When beryllium-doped wurtzite ZnO (25% of cation sites) ((0001) film, equibiaxial strain 0%, one SQS realization, cell contents Zn36Be12O48) is calculated with r2SCAN+rVV10 (remark: not checked against measurements), the ε⊥^S (static, E ⊥ c) is 8.55 and the κ33 (static, fixed strain) is 9.70.
We ran binary-encounter-Bethe (BEB) theory on Hartree-Fock orbitals with an ωB97M-V threshold on gaseous Y(EtCp) (name: (ethylcyclopentadienyl)yttrium) (remark: not checked against measurements; Hartree-Fock's electronic state may differ from DFT's; a ground state's spin is unsure) and found that its total electron ionization cross section at 8 eV is 2.74 Å², its total electron ionization cross section at 10 eV is 4.57 Å², its total electron ionization cross section at 12 eV is 6.34 Å², its total electron ionization cross section at 15 eV is 8.50 Å², its total electron ionization cross section at 20 eV is 12.4 Å² and its total electron ionization cross section at 30 eV is 17.6 Å².
When the gas-phase DEA reaction SiH3(NH2) + e⁻ → SiH2(NH2) + H⁻ is calculated with CCSD(T)//ωB97X-D3(BJ) (remark: not checked against measurements), the 0 K thermochemical threshold energy is 3.14 eV.
When the aqueous cleavage of the Hf-N bond of Hf(NH2)3-NHHf(NH2)3 (a cluster model of a nitrogen-rich nitride of Hf) by OH⁻ (3 further explicit waters, etchant at 1 mol/L, hydrolysis) is calculated with ωB97M-V/C-PCM//B3LYP-D4 (remark: this method missed its lab check; includes the metal's uptake of water; the metal may hold too few waters; forms with a further bridge, which can be much lower, were left out), the ΔG of the reactant complex vs. separated reactants (25 °C) is -254.3 kJ/mol, the free energy barrier to Hf–N bond breaking measured from the isolated reactants at 25 °C is -200.5 kJ/mol and the Gibbs free energy of the product complex relative to the separated reactants at 25 °C is -283.6 kJ/mol.
When an O atom (neighbours Ga at 1.83 Å (which has 4 O), In at 2.12 Å (5 O), In at 2.15 Å (5 O); 4.0 Å from the defect) at an O vacancy holding one H (charge +1; as H on metal; the missing O was bonded to 3 In; nearest metals In at 2.0 Å, In at 2.1 Å, In at 2.3 Å, Zn at 3.1 Å and In at 3.1 Å) in amorphous InGaZnO4 is calculated with HSE06 ΔSCF on r2SCAN geometries (remark: not checked against measurements; a learned potential made the glass; without the cell's charged background, about 0.2 eV higher per unit of positive charge), the ΔBE(O 1s) relative to the O mean in the defect-free film is -0.14 eV.
We ran r2SCAN ΔSCF on r2SCAN+rVV10 geometries on a surface O atom (bonded to Si, and to Hf of the adsorbate; 0.1 Å above the adsorbate-free surface's top heavy atom) beside the adsorbed product of the step O-Hf(MeCp)2(OMe)* + H2O → O-Hf(MeCp)2(OH)* + MeOH (earlier: Hf(MeCp)2Me(OMe) binds at O-H and loses Me as CH4) on hydroxylated α-cristobalite SiO2(101) (single silanols, 4.9 OH/nm²) (areal coverage of 0.61 per square nanometer) (remark: its lab check passed, but had no case like this; the product may have lower forms) and found that its O 1s binding energy (referenced to the vacuum level of the adsorbate-free surface, calibrated to one measured line) is 536.47 eV, its ΔEB(O 1s) relative to the substrate line is -1.51 eV, its initial-state contribution to the substrate-referenced oxygen 1s binding-energy shift is -0.76 eV and its final-state component of the O 1s CLS (referenced to the substrate line) is -0.75 eV.
We ran scalar-relativistic Hartree-Fock on an isolated system of one neutral technetium atom and one neutral lanthanum atom (pair energy minus the sum of the isolated-atom energies, lowest state found) (remark: not checked against measurements) and found that its energy relative to the separated atoms at R = 1.4 Å is 41.97 eV, its energy relative to the separated atoms at R = 1.5 Å is 26.30 eV, its energy relative to the separated atoms at R = 1.6 Å is 16.51 eV, its energy relative to the separated atoms at R = 1.8 Å is 6.431 eV and its energy relative to the separated atoms at R = 2 Å is 2.683 eV.
When MoCl5 adsorbed on a full inhibitor layer of HCOOH (bound by HCOOH → CHO2* + ½ H2; 7.4 per nm²), less one molecule per cell, on bare W(110) surface (A = 1.48 nm² per cell) is calculated with transition-state theory on optB88-vdW//r2SCAN+rVV10 (remark: not checked against measurements; with estimated vibrations), the kB T² d ln k_des/dT for molecular desorption at 400 °C is 1.89 eV, the decadic logarithm of the molecular desorption rate constant in s⁻¹ at 250 °C is 0.4, the decadic logarithm of the molecular desorption rate constant in s⁻¹ at 400 °C is 4.5 and the decadic logarithm of the molecular desorption rate constant in s⁻¹ at 550 °C is 7.1.
When Zr⁺ production in the gas phase through e⁻ + ZrH → Zr⁺ + H + 2e⁻ is calculated with PBE0-D3(BJ)//ωB97X-D3(BJ) (remark: not checked against measurements; a ground state's spin is unsure; an atom's spin-orbit lowering may be too small), the 0 K thermochemical threshold energy is 9.13 eV.
When an ordered monolayer of the thiol C10H5F17S (R-SH → RS* + H*, R = 1H,1H,2H,2H-perfluorodecyl, H* on a surface anion) on bare Cu2O(111) (1.61 molecules per nm², 1 per cell) is calculated with rev-vdW-DF2 (remark: a non-stoichiometric surface may be more stable; includes a rearrangement of the surface), the number of gauche defects in the chains is 0 per cell, the average number of bonds between adsorbate and surface, Nb is 2 per molecule and the mean molecule–substrate sulfur–copper bond distance is 2.17 angstrom.
We ran ωB97M-V/SMD//B3LYP-D4 on the aqueous cleavage of the Ti-N bond of Ti(OOH)(OH)2-NHTi(OH)3 (a cluster model of titanium nitride in peroxide) by water (hydrolytic cleavage in neat water with 3 additional explicit waters) (remark: this method missed its lab check; the metal has fewer neighbors than in many solids, so may react far more easily than its film; the metal may hold too few waters; ωB97M-V's barriers on metals are below measured ones; forms with a further bridge, which can be much lower, were left out) and found that its gas-phase electronic contribution to ΔG‡ at 25 °C is 35.8 kJ/mol, its continuum solvation component of the Gibbs free energy barrier at 25 °C is -6.7 kJ/mol, its ΔZPE‡ at 25 °C is -8.6 kJ/mol, its ΔH_therm contribution to ΔG‡(25 °C) is -1.9 kJ/mol and its entropy term (-TΔS) of the free energy barrier at 25 °C is 4.6 kJ/mol.
We ran HSE06+D3(BJ)//r2SCAN+rVV10 on W_4 cluster on monolayer MoTe2 (putative global minimum, unreacted with the surface) (remark: the same calculation in r2SCAN+rVV10 missed its lab check; rests on an intact structure that is metastable against reacting with the surface) and found that its per-atom atomization energy of the supported cluster, to free atoms and the bare surface is 4.42 eV and its E_frag (2 + 2 atoms, fragments adsorbed) is 5.66 eV.
We ran HSE06 on r2SCAN+rVV10 geometries on o-HfO2:Ce (Pca2₁, 6.25% of cations) with the dopants filling successive neighbouring cation planes stacked along [010] (free of stress, Hf30Ce2O64 per cell, coherent 180° polarization switching through the tetragonal (t) phase) (remark: not checked against measurements) and found that its energy barrier for polarization reversal is 68.6 meV per formula unit.
When O-deficient, Gd-doped monoclinic Hf0.5Zr0.5O2 (P21/c), 6.25% of cation sites holding Gd and 1.56% of O sites empty for charge neutrality (unstressed, disorder represented by a single Hf15Zr15Gd2O63 quasirandom cell) is calculated with r2SCAN+rVV10 (remark: not checked against measurements), the energy relative to the polar orthorhombic Pca2_1 phase is -24.8 meV per formula unit.
When the gas-phase DEA reaction CH2 + e⁻ → CH⁻ + H is calculated with CCSD(T)//ωB97X-D3(BJ) (remark: not checked against measurements), the 0 K thermochemical threshold energy is 3.09 eV.
When Al(CH3)2ClI(ads) → Al(CH3)ClI(ads) + CH3(ads) on Al3Ta(110) with Al termination is calculated with r2SCAN+rVV10//rev-vdW-DF2 (remark: the same calculation in rev-vdW-DF2 missed its lab check; the barrier may be too low, as DFT didn't follow the whole path), the Ea from the adsorbed reactant is 1.02 eV.